{"compound": "Y3AlO6", "space_group": "R-3, #148", "method": "r2SCANh", "V/N [Å³/atom]": 13}
{"compound": "YH2Cl", "space_group": "Cmcm, #63", "method": "r2SCAN+rVV10", "V/N [Å³/atom]": 14}